Simulation summary

Q: What does r2SCAN give for ScNbCoAl3 in P6_3mc, #186?
A: The calculated energy band gap is 0.00 eV.